## tetragonal SrAl₂Te₄ (space group I422, no. 97)
r²SCAN results
density: 4.56 g/cm³
energy above competing phases: 13 meV/atom
cohesive energy: 3.58 eV/atom

## Ti2GeN (space group P63/mmc)
r²SCAN results
density: 5.94 g/cm³
energy above competing phases: 24 meV/atom
cohesive energy: 5.81 eV/atom
states at Fermi level: 0.50 per eV per atom